Compound & Space group & Case & Functional & Remark & ΔE$_f$ [eV atom⁻¹] \\
\hline
Hg2Zn2TeSSe2 & R3m & 1 + 1 superlattice & PBE+D4 & doubtful: it includes the strain energy of another functional's geometry & -0.35 \\
Ti$_4$Ag$_2$LiCu & P4mm, no. 99 & 2 + 2 superlattice & MACE-MPA-0 (machine-learned potential) & - & -0.05 \\